PBEsol (partly with r²SCAN force constants) + T-matrix and Boltzmann transport gives Y on the Hf site (Y_Hf) in monoclinic HfO2 (space group P2_1/c) ([defect] = 1×10²⁰ cm⁻³, q = -1, ignoring scattering from mobile carriers) (remark: the same calculation in r2SCAN missed its lab check on dopants that give free carriers; the host's anharmonic force constants fit less well than usual) an avg. phonon-defect scattering rate (ΔM only, f = 1.5 THz) of 0.30 ns⁻¹, an avg. phonon-defect scattering rate (ΔM only, f = 2 THz) of 1.0 ns⁻¹, an avg. phonon-defect scattering rate (ΔM only, f = 3 THz) of 6.5 ns⁻¹, an avg. phonon-defect scattering rate (ΔM only, f = 4 THz) of 26 ns⁻¹, an avg. phonon-defect scattering rate (ΔM only, f = 6 THz) of 41 ns⁻¹ and an avg. phonon-defect scattering rate (ΔM only, f = 8 THz) of 47 ns⁻¹.
ωB97X-D3(BJ) gives the transition state of the gas-phase protolysis Pt(CH3)3Cp + CH3OH → Pt(CH3O)(CH3)2Cp + CH4 (singlet pathway) a length of the forming H–C bond of 1.34 Å and a forming-bond H-C Mayer BO of 0.52.
DFT-PBEsol predicts that anatase-phase TiO2 in which 1 Zn and 2 Sb replace Ti atoms in a cell of 8 formula units (most stable of the configurations tested, unstressed) (remark: the same calculation in r2SCAN+rVV10 missed its lab check; these methods wrongly put other TiO2 phases below rutile) has a total-energy difference (this phase minus rutile) of 42.3 meV per formula unit.
RPBE on r²SCAN geometries gives Ni solute atom at an Au lattice site, coherent TB on (111), in Au (space group Fm-3m) (remark: not checked against measurements) a segregation energy at the site closest to the fault plane (negative = bound) of 0.040 eV and a segregation energy at the lowest-energy site near the fault (negative = bound) of 0.023 eV.
transition-state theory on rev-vdW-DF2//r²SCAN+rVV10 gives the reaction MoCl5 → MoCl4* + Cl* on amorphous SiO2 slab terminated by 4.1 F per nm² (lateral cell area 1.45 nm², under 10 Pa of gas) (remark: this method missed its lab check on sticking probabilities; one patch of a glass that a learned potential made; the slab has a lower form; with estimated vibrations) a log10[k(250 °C)/s⁻¹] for the adsorbed precursor state reacting of -12.9.
r²SCAN-D4/SMD//B3LYP-D4 with 12 explicit outer waters predicts that the displacement of 3 H2O from [Hg(H2O)6]²⁺(aq) by C2O4²⁻(aq) to form [Hg(C2O4)(H2O)3](aq) (ligand, in any protonation state: oxalate) (remark: the same calculation in ωB97M-V/SMD missed its lab check; the method's mean absolute error on like measurements is 1.9 log units) has a log stability constant (log₁₀ K) at 25 °C of 7.5.
r²SCAN + Landauer transport predicts that the (32-53) twin boundary in WC-type WC (remark: this method missed its lab check on pure metals' clean boundaries) has an area-specific resistance of 6.92 fΩ m², an average probability of electron reflection of 65.5 % and an area-normalized Landauer conductance of 0.09465 ×10¹⁵ S/m².
transition-state theory on ωB97M-V//r²SCAN+rVV10 predicts that the reaction BCl3 → BCl2* + Cl* on H-passivated Si(100)-2×1 with each dimer atom bonded to one H (lateral cell area 1.18 nm², under 10 Pa of gas) (remark: r2SCAN+rVV10 missed its lab check on sticking probabilities; with estimated vibrations) has a log10[k(250 °C)/s⁻¹] for the adsorbed precursor state reacting of -7.9.
DD-r²SCAN predicts that Mo on Al's site in alpha-Al2O3 (space group R-3c) (in its lowest form at each charge) (remark: not checked against measurements) has a relaxation volume in charge state 0 of 9.3 Å3.
rev-vdW-DF2 predicts that SiBr on the Si/Ti-terminated C54 TiSi2(131) surface (a < b < c setting) (remark: this method missed its lab check; some starts fell apart, so it may be short-lived) has an energy of formation from SiH4(g), HBr(g) and H2(g) of -1.55 eV.
r²SCAN with HSE06 band edges gives W on Ta's site in B-Ta2O5 (space group C2/c) a 0–0 transition energy for hole capture starting from charge state 0 of 3.64 eV, a lattice reorganization energy λ (h⁺ capture, initial q = 0) of 0.82 eV, a mean phonon energy ħω for hole capture at q = 0 of 89 meV, a lower bound on the Huang–Rhys factor S for hole capture in charge state 0 of 9.1, a classical hole capture barrier (q = 0) of 2.43 eV and a 300 K emission peak width (FWHM) for capture of a VBM hole by the 0 charge state of 0.66 eV.
DFT-r2SCAN gives Sc-Nb co-doped m-HfO2 (P21/c), 3.12 cat% Sc and 3.12 cat% Nb (cell and ions relaxed to zero stress, single Hf30ScNbO64 SQS cell) (remark: not checked against measurements) an average high-frequency dielectric constant ε∞ of 4.61.
PBE0-D3(BJ)//ωB97X-D3(BJ) gives the gas-phase ion-pair formation e⁻ + WOF4(OMe2) → WOF4⁻ + Me2O⁺ + e⁻ (remark: not checked against measurements) a thermodynamic threshold (T = 0 K) of 8.10 eV.
HSE06 on r²SCAN geometries predicts that an O atom (of a hydroxyl; neighbours Zn at 1.98 Å (which has 4 O), Zn at 2.00 Å (4 O), Zn at 2.13 Å (4 O); H at 0.968 Å; 0.97 Å from the defect) at interstitial H (charge +1; as a hydroxyl; nearest metals Zn at 2.5 Å, Zn at 2.5 Å, Zn at 2.6 Å, Zn at 2.7 Å and Zn at 2.8 Å) in In-Zn-O in the amorphous phase (In:Zn at. ratio 1:5) (remark: such values missed their lab check; a learned potential made the glass; includes a lasting rearrangement of the glass) has an oxygen-17 quadrupolar coupling C_Q of -6.94 MHz and an asymmetry parameter η of the electric field gradient tensor of 0.09.
PBE0-D3(BJ)//ωB97X-D3(BJ) gives gaseous GeH(OH)3 (name: trihydroxygermane) (remark: not checked against measurements) a first vertical ionization energy of 11.18 eV and an adiabatic IE of 10.49 eV.
r²SCAN + harmonic transition-state theory predicts that diffusion of interstitial H in IrO2 (space group P4_2/mnm) (without tunneling correction, fastest diffusion direction [001]) (remark: not checked against measurements) has a log10 of the diffusion coefficient in m²/s at 100 °C of -17.0, a log10 of the diffusion coefficient in m²/s at 400 °C of -12.1, a log10 of the diffusion coefficient in m²/s at 800 °C of -9.8, an apparent activation energy of the diffusion coefficient at 400 °C of 0.83 eV and a log₁₀ of the diffusivity prefactor in m²/s at 400 °C of -5.9.